CeNiAl (space group P-62m, no. 189) by SG4 (remark: doubtful: the average over energy may be far from the value at the Fermi level itself, and can even change the other way) => near-Fermi-level density of states (DOS, window half-width ≈ 0.2 eV) 1.178 states/eV per atom